Q: What does r2SCAN give for a neutral Bi vacancy (VBi) (site 2 of 2) in Sc5SbBi4 (Immm, #71) (calculated in a cell of 30 atoms)?
A: The density of states within about 0.4 eV of the Fermi level is 0.291 states/eV per atom.

Q: What does r²SCAN+D3(BJ)-ATM give for the Nb3Rh7(100) surface (C2/m, #12) (13.7 Å thick)?
A: The work function is 4.0 eV.

Task: estimate the r2SCAN result for the V3Zn3Al(0001) surface (P63/m, #176) (10.9 Å thick).
Answer: density of states within about 0.2 eV of the Fermi level 0.696 states/eV per atom

Q: What does TM give for the Pt5Sn(100) surface (Cmmm, #65) (10.0 Å thick)?
A: The calculated band gap is 0.0 eV.

Q: What does EAM (force field) give for Ta7Mo (Cmmm, #65)?
A: The volume is 18 Å³/atom.

Task: estimate the PBEsol result for the ScPdSi(11-20) surface (P-6m2, #187) (10.6 Å thick) (remark: doubtful: the cells may differ in a second way, such as a distortion that only some of them made, so their differences needn't come from the stated change).
Answer: density of states within about 0.2 eV of the Fermi level 0.537 states/eV per atom

Task: estimate the r2SCAN result for HfTa2Sn (P21/m, #11).
Answer: density of states within about 0.4 eV of the Fermi level 0.692 states/eV per atom

Q: What does DD-r²SCANH give for As incorporated on the O sublattice (AsO) (next to 1 Bi and 2 Mg) in MgBi2O4 (C2/m, #12) (1 out of 16)?
A: The calculated widest gap near the Fermi level is 1.371 eV, the calculated gap between filled and empty levels is 1.371 eV, the net spin moment of the cell is 1 μB and the largest spin moment on one atom is 0.526 μB.

Q: What does PBEsol give for TaMoRhCo (Fmmm)?
A: The formation energy is -0.2 eV/atom.

Q: What does r2SCAN give for Zn incorporated on the Pd sublattice (ZnPd) (site 2 of 3) in Ba2Pd4InSn3 (C222, #21) (1 out of 12)?
A: The density of states within about 0.4 eV of the Fermi level is 0.545 states/eV per atom.

Task: estimate the r²SCAN+D3(BJ) result for P incorporated on the Te sublattice (PTe) (site 2 of 2) in In4Te2SeS (R3m, #160) (1 out of 8).
Answer: lattice constant a 4.147 Å, lattice constant c 49.90 Å, mean distance from the doped site to its 3 nearest neighbours 2.505 Å and change in volume per atom -2.322 %

Task: estimate the r²SCAN+D3(BJ) result for a sheet of LiInI4O12 (P-1) (2 layers).
Answer: ionization energy 7.2 eV